* ScBi2MnO6 in R3: SevenNet-l3i5 (machine-learned potential) (remark: without LO-TO splitting) ω_max(Γ) 586 cm-1
* LaRh2As2 in P4/nmm, +1.5% biaxial strain in the (001) plane: vdW-DF mean density of states in a window of roughly ±0.2 eV centred on E_F 0.854 states/eV per atom, total energy per atom referenced to zero strain 3.181 meV per atom, avg. in-plane stress (+ = tension) 1.499 GPa
* Sr3MnSi2O8 in C2/c: r²SCAN net magnetization 0.36 μB/atom
* Mg2ZnO3 in P-3m1, -2.4% biaxial strain in the (0001) plane, other dimensions held: GGA-PBEsol lowest optical phonon frequency at Γ (imaginary shown as negative) 153.3 cm-1, mean high-frequency relative permittivity 3.631, static refractive index n(0) averaged over directions 1.906, signed birefringence (n_ε − n_ω) -0.005